Calculations on an O atom (bonded to 1 In and 2 Ga; 3.30 Å from the defect) at interstitial H (charge -1; as a hydroxyl; nearest metals Ga at 2.5 Å, Zn at 2.5 Å, Ga at 2.9 Å, Zn at 2.9 Å and Zn at 3.2 Å) in amorphous InGaZnO4 of low density (4.75 g/cm³) with HSE06 on r2SCAN geometries (remark: such values missed their lab check; a learned potential made the glass; metals trap two of the electrons, and in HSE06 such forms are almost never as stable as charge +1; includes a lasting rearrangement of the glass) yield a ¹⁷O quadrupolar coupling constant C_Q of 6.43 MHz.
With HSE06 on r2SCAN geometries, we obtain for an O atom (bonded to 3 In; 2.92 Å from the defect) at interstitial H (charge -1; as a hydroxyl; nearest metals In at 2.7 Å, In at 2.7 Å, In at 2.8 Å, In at 3.0 Å and In at 3.1 Å) in amorphous In2O3 (remark: such values missed their lab check; a learned potential made the glass; it may ionize in a larger cell; metals trap two of the electrons, and in HSE06 such forms are almost never as stable as charge +1) a ¹⁷O quadrupolar coupling constant C_Q of 4.19 MHz.
With LAK on r2SCAN geometries, we obtain for an O atom (bonded to 1 Ga and 3 Zn at 1.90 to 2.08 Å) in amorphous InGaZnO_x (In/Ga/Zn molar ratio 2/1/2) (defect-free quenched configuration #1) (remark: such values missed their lab check; a learned potential made the glass) a ¹⁷O quadrupolar coupling constant C_Q of -2.37 MHz.
With r2SCAN with semicore states, we obtain for an O atom (bonded to 1 Ga and 2 Zn at 1.79 to 1.95 Å) in amorphous In-Ga-Zn oxide (In:Ga:Zn = 1:3:6) (defect-free, quenched sample 2) (remark: such values missed their lab check; a learned potential made the glass; the sign means little, as η is near 1) a ¹⁷O quadrupolar coupling constant C_Q of 4.12 MHz.
With r2SCAN with semicore states, we obtain for an O atom (bonded to 2 In and 1 Ga at 1.82 to 2.13 Å) in amorphous InGaZnO_x (In/Ga/Zn molar ratio 3/1/1) (defect-free quenched configuration #3) (remark: such values missed their lab check; a learned potential made the glass) a ¹⁷O quadrupolar coupling constant C_Q of 4.20 MHz.
Calculations on an O atom (bonded to 1 In and 3 Zn; 2.71 Å from the defect) at interstitial H (charge -1; as a hydroxyl; nearest metals Zn at 2.5 Å, Zn at 2.5 Å, Zn at 2.6 Å, Ga at 2.7 Å and In at 2.8 Å) in amorphous InGaZnO_x (In/Ga/Zn molar ratio 1/1/2) with r2SCAN (remark: such values missed their lab check; a learned potential made the glass; metals trap two of the electrons, and in HSE06 such forms are almost never as stable as charge +1; includes a lasting rearrangement of the glass) yield a ¹⁷O quadrupolar coupling constant C_Q of 4.22 MHz and a quadrupolar asymmetry of 0.23.